Simulation summary

Crystal; Method; Remark; Specific heat capacity in the harmonic approximation at 500 K [J g⁻¹ K⁻¹]; Specific heat capacity in the harmonic approximation at 600 K [J g⁻¹ K⁻¹]
a-Si0.61Ti0.25Al0.08Zr0.06O1.96; r²SCAN+rVV10; a learned potential made the glass; 0.881; 0.932
a-BN:H (37 at.% B, 32 at.% N and 31 at.% H, ρ = 2.405 g/cm³); r²SCAN+rVV10; "a learned potential made the glass; the glass is under strong stress"; 1.60; 1.82